First-principles data

At the PBE level, TaNb3O10 (space group Pm) shows a formation energy of -2.7 eV/atom.
According to optB88-vdW, Al5Co4Ti3 (space group Pm, no. 6) (remark: doubtful: it includes the strain energy of another functional's geometry) has a formation energy of -0.4 eV/atom.
According to r²SCAN, B2K3Nb3O12 (space group P-62m, no. 189) has a formation energy of -2.8 eV/atom.
According to PBE, Al6P2SbAs3 (space group Cm) has a formation energy of -0.5 eV/atom.
At the PBE level, Fe2CoNi (space group Imm2) shows a formation energy of 0.0 eV/atom.
According to PBEsol, Cu3RbS2 (space group C2/m, no. 12) has a formation energy of -0.5 eV/atom.
At the PBEsol level, AlInO3 (space group R3c, no. 161) shows a formation energy of -2.4 eV/atom.
According to PBEsol, Be2Co4GaGe (space group R-3m) has a formation energy of -0.4 eV/atom.